First-principles data

## surface-bound O atom on Si-terminated CoSi2(111)
rev-vdW-DF2 results
net adsorbate charge (Bader partitioning of the electron density): -1.33 e
adsorption-induced work function change at a coverage of one adsorbate per 1.12 nm²: 0.18 eV
highest harmonic wavenumber of the adsorbate: 711 cm-1

## O2 adsorbed on fluorinated monoclinic HfO2(001), with 7.6 bridging F per nm², coverage 0.95 per nm², intact
r2SCAN+rVV10 results
remark: one of several forms of this termination; the surface is metastable, as it has a lower form
Bader net charge on the adsorbed molecule or its fragments: 0.00 e
E_vac(after adsorption) − E_vac(before adsorption): -0.22 eV
adsorbate spin magnetic moment from Hirshfeld partitioning (absolute value): 1.95 μB

## HfI4 adsorbed on amorphous SiO2 with 2.1 OSiMe3 and 2.1 OH per nm², coverage 0.69 per nm², intact
r2SCAN+rVV10 results
remark: distant slab atoms move, so it may depend on the cell's size; one small patch, and a learned potential made the glass; the surface is metastable, as it has a lower form
Bader net charge on the adsorbed molecule or its fragments: 0.03 e
E_vac(after adsorption) − E_vac(before adsorption): 0.83 eV

## SiMe(OMe)3 adsorbed on hydroxylated α-Al2O3(0001), with 15.3 bridging OH per nm², molecular adsorbate, areal density 0.73 nm⁻²
r2SCAN+rVV10 results
Bader net charge on the adsorbed molecule or its fragments: 0.01 e
E_vac(after adsorption) − E_vac(before adsorption): -0.36 eV

## EtOH adsorbed on β-Si3N4(0001) with 6.0 F and 6.0 NH per nm², molecular adsorbate, areal density 0.67 nm⁻²
r2SCAN+rVV10 results
Bader net charge on the adsorbed molecule or its fragments: 0.03 e
E_vac(after adsorption) − E_vac(before adsorption): -0.39 eV

## CH3C(O)2CHC(CH3)O adsorbed on Ru(10-15)
rev-vdW-DF2 results
net adsorbate charge (Bader partitioning of the electron density): -1.47 e
adsorption-induced work function change at a coverage of one adsorbate per 1.35 nm²: -0.45 eV
highest harmonic wavenumber of the adsorbate: 3045 cm-1

## NMe3 adsorbed on bare Ir(111), molecular adsorbate, areal density 0.98 nm⁻²
r2SCAN+rVV10 results
Bader net charge on the adsorbed molecule or its fragments: 0.19 e
adsorption-induced work function change: -1.38 eV

## (CH3)3CN adsorbed on tetragonal MoSi2(110) with mixed Mo/Si termination
rev-vdW-DF2 results
net adsorbate charge (Bader partitioning of the electron density): -1.38 e
adsorption-induced work function change at a coverage of one adsorbate per 1.25 nm²: -0.53 eV
highest harmonic wavenumber of the adsorbate: 3010 cm-1

## CH3NHCCH2 on Rh(111)
rev-vdW-DF2 results
net adsorbate charge (Bader partitioning of the electron density): -0.08 e
adsorption-induced work function change at a coverage of one adsorbate per 1.01 nm²: -1.08 eV
highest harmonic wavenumber of the adsorbate: 3321 cm-1

## atomic H adsorbed on GaAs(100)-(2×2), ending in As-S pairs, 0.78 adsorbates per nm²
r2SCAN+rVV10 results
remark: a bond of the surface opens
Bader net charge on the adsorbed molecule or its fragments: 0.04 e
E_vac(after adsorption) − E_vac(before adsorption): 0.00 eV
adsorbate spin magnetic moment from Hirshfeld partitioning (absolute value): 0.03 μB

## cyclo-[CH(SiCl)CHCHCHCH] on Si-terminated TaSi2(10-12)
rev-vdW-DF2 results
net adsorbate charge (Bader partitioning of the electron density): -1.58 e
adsorption-induced work function change at a coverage of one adsorbate per 1.53 nm²: -0.19 eV
highest harmonic wavenumber of the adsorbate: 3120 cm-1

## Cu(acac)2 adsorbed on Al-terminated θ-CuAl2(001) precovered with 15.9 Al per nm², 1.83 nm² cell, acac: acetylacetonate
rev-vdW-DF2 results
remark: a bond is so stretched that an adsorbate may be little more than its pieces; an adsorbed state may be short-lived; it may split as it lands
net adsorbate charge (Bader partitioning of the electron density): -2.62 e
work function change upon adsorption, ΔΦ: -0.84 eV
highest harmonic wavenumber of the adsorbate: 3117 cm-1

## ZrCp(NMe2)3 adsorbed on bare NiSi(010), in the setting Pnma, whose b is the shortest axis, coverage 0.44 per nm², intact
r2SCAN+rVV10 results
remark: the thin slab distorts; the surface is metastable, as it has a lower form
Bader net charge on the adsorbed molecule or its fragments: -0.10 e
adsorption-induced work function change: -1.12 eV

## XeF2/a-InGaZnO4, clean amorphous surface, molecular adsorbate, areal density 0.86 nm⁻²
r2SCAN+rVV10 results
remark: one small patch, and a learned potential made the glass; at best metastable, as a reacted form is lower in r2SCAN+rVV10
Bader net charge on the adsorbed molecule or its fragments: -0.03 e
E_vac(after adsorption) − E_vac(before adsorption): -0.40 eV

## CH3CC adsorbed on Mo/N-terminated β-Mo2N(001)
rev-vdW-DF2 results
net adsorbate charge (Bader partitioning of the electron density): -1.02 e
adsorption-induced work function change at a coverage of one adsorbate per 1.08 nm²: -0.14 eV
highest harmonic wavenumber of the adsorbate: 2990 cm-1

## TiHF on the N/Ti-terminated (100) surface of TiN
rev-vdW-DF2 results
net adsorbate charge (Bader partitioning of the electron density): -0.17 e
adsorption-induced work function change at a coverage of one adsorbate per 1.07 nm²: 0.25 eV
highest harmonic wavenumber of the adsorbate: 1308 cm-1

## CH3CH adsorbed on the Si-terminated HfSi(210) surface (b < c < a)
rev-vdW-DF2 results
net adsorbate charge (Bader partitioning of the electron density): -1.18 e
adsorption-induced work function change at a coverage of one adsorbate per 1.07 nm²: -0.41 eV
highest harmonic wavenumber of the adsorbate: 3004 cm-1

## Mo(CH3) on Mo(321)
rev-vdW-DF2 results
remark: some starts fell apart, so it may be short-lived
net adsorbate charge (Bader partitioning of the electron density): -0.45 e
adsorption-induced work function change at a coverage of one adsorbate per 1.11 nm²: -0.30 eV
highest harmonic wavenumber of the adsorbate: 2889 cm-1

## Ir(CH2CHCH) adsorbed on Si-terminated IrSi(011) (axes b < a < c)
rev-vdW-DF2 results
net adsorbate charge (Bader partitioning of the electron density): -1.28 e
adsorption-induced work function change at a coverage of one adsorbate per 1.57 nm²: -0.26 eV
highest harmonic wavenumber of the adsorbate: 3076 cm-1

## SiFI2 adsorbate on the silicon-terminated (111) face of TiSi2 in the C54 structure
rev-vdW-DF2 results
net adsorbate charge (Bader partitioning of the electron density): -0.46 e
adsorption-induced work function change at a coverage of one adsorbate per 1.36 nm²: 0.45 eV
highest harmonic wavenumber of the adsorbate: 772 cm-1

## Ti(N(CH3)2)Cp adsorbed on Si-terminated TiSi(210) (axes b < c < a)
rev-vdW-DF2 results
net adsorbate charge (Bader partitioning of the electron density): 0.18 e
adsorption-induced work function change at a coverage of one adsorbate per 0.97 nm²: -0.94 eV
highest harmonic wavenumber of the adsorbate: 3154 cm-1

## Co(iPr-dad)2 adsorbed on Co/Si-terminated CoSi(100) precovered with 20.5 Co per nm², 1.56 nm² cell, iPr-dad: 1,4-diisopropyl-1,4-diazabutadiene
rev-vdW-DF2 results
net adsorbate charge (Bader partitioning of the electron density): -1.27 e
work function change upon adsorption, ΔΦ: -1.42 eV
highest harmonic wavenumber of the adsorbate: 3039 cm-1

## CHCN adsorbed on Hf/N-terminated HfN(100)
rev-vdW-DF2 results
remark: the program warned about an electronic state
net adsorbate charge (Bader partitioning of the electron density): -1.20 e
adsorption-induced work function change at a coverage of one adsorbate per 1.03 nm²: 0.60 eV
highest harmonic wavenumber of the adsorbate: 3116 cm-1

## adsorbed CH3CH on Si-terminated NbSi2(10-12)
rev-vdW-DF2 results
net adsorbate charge (Bader partitioning of the electron density): -1.29 e
adsorption-induced work function change at a coverage of one adsorbate per 1.53 nm²: -0.24 eV
highest harmonic wavenumber of the adsorbate: 3008 cm-1

## acetylacetone (enol) adsorbed on a free monolayer of h-BN, molecular adsorbate, areal density 0.74 nm⁻²
r2SCAN+rVV10 results
Bader net charge on the adsorbed molecule or its fragments: 0.00 e
E_vac(after adsorption) − E_vac(before adsorption): -0.18 eV

## SiC on the Al/Co-terminated (110) surface of CoAl
rev-vdW-DF2 results
net adsorbate charge (Bader partitioning of the electron density): -1.09 e
adsorption-induced work function change at a coverage of one adsorbate per 0.91 nm²: 0.03 eV
highest harmonic wavenumber of the adsorbate: 806 cm-1

## AlEt3 adsorbed on bare Ni(111), molecular adsorbate, areal density 1.20 nm⁻²
r2SCAN+rVV10 results
remark: at best metastable, as a reacted form is lower in r2SCAN+rVV10
Bader net charge on the adsorbed molecule or its fragments: 0.46 e
adsorption-induced work function change: -1.04 eV
adsorbate spin magnetic moment from Hirshfeld partitioning (absolute value): 0.02 μB

## CH3C(O)CHC(CH2)O adsorbed on Si-terminated MnP-type RhSi(011) (axes b < a < c)
rev-vdW-DF2 results
net adsorbate charge (Bader partitioning of the electron density): -1.68 e
adsorption-induced work function change at a coverage of one adsorbate per 1.58 nm²: -0.35 eV
highest harmonic wavenumber of the adsorbate: 3074 cm-1

## Ni(CH2CHCH2)(CH2CHCH)/δ-Ni2Si(100) (Ni-terminated, axes b < a < c)
rev-vdW-DF2 results
net adsorbate charge (Bader partitioning of the electron density): -0.89 e
adsorption-induced work function change at a coverage of one adsorbate per 1.05 nm²: -0.67 eV
highest harmonic wavenumber of the adsorbate: 3067 cm-1

## TiCl4 on a GaN(0001) slab with 75% as many F as top Ga atoms, molecular adsorbate, areal density 0.95 nm⁻²
r2SCAN+rVV10 results
remark: partly dissociated, with a bond stretched by over 18%; the slab has an unscreened polarization field; a bond of the surface opens
Bader net charge on the adsorbed molecule or its fragments: 0.30 e
E_vac(after adsorption) − E_vac(before adsorption): 0.06 eV

## SiH3 on the bare (101) surface of anatase TiO2, molecular adsorbate, areal density 0.86 nm⁻²
r2SCAN+rVV10 results
remark: a self-trapped state could be lower; the gap nearly closes, so it's sensitive to the cell and method
Bader net charge on the adsorbed molecule or its fragments: 0.86 e
E_vac(after adsorption) − E_vac(before adsorption): -0.56 eV
adsorbate spin magnetic moment from Hirshfeld partitioning (absolute value): 0.00 μB

## SiCl4 adsorbed on the clean NiO(100) surface, molecular adsorbate, areal density 0.73 nm⁻²
r2SCAN+rVV10 results
remark: no Hubbard U
Bader net charge on the adsorbed molecule or its fragments: 0.15 e
E_vac(after adsorption) − E_vac(before adsorption): 0.49 eV
adsorbate spin magnetic moment from Hirshfeld partitioning (absolute value): 0.00 μB